Formula & Symmetry & Functional & Bulk modulus [GPa] \\
\hline
Cs$_{2}$MnI$_{4}$ & No. 11 & r2SCAN+U+rVV10 & 10 \\
NaFe4In2SbO12 & Pmna & r2SCAN+U & 171 \\
Ta$_{2}$Co$_{3}$Ge & No. 194 & r2SCAN & 220 \\
Y$_{12}$Cu$_{11}$WO$_{28}$ & No. 1 & r2SCAN+U & 124 \\
Cu$_{5}$Ti$_{5}$Ta$_{4}$NbO$_{25}$ & No. 62 & r2SCAN & 152 \\
VPd$_{2}$ & No. 63 & r2SCAN & 176 \\
LiFeP2O7 & P-1 & r2SCAN & 74 \\
Sb2B3N3TeI & P321 & r2SCAN+rVV10 & 51 \\
YMn3Ni2 & P6/mmm & r2SCAN & 97 \\
La2RuZn4 & P4/nmm & r2SCAN & 85 \\
Fe$_{11}$Co$_{2}$Rh$_{3}$ & No. 221 & r2SCAN & 203 \\
LaMg$_{2}$TaO$_{6}$ & No. 4 & r2SCAN & 151 \\
W4Mo & I4/m & r2SCAN & 311 \\
Cs$_{6}$GaSb$_{3}$ & No. 11 & r2SCAN+rVV10 & 15 \\
lithium monophosphide & No. 14 & r2SCAN & 42 \\
KTlBiF6 & Pc & r2SCAN & 33 \\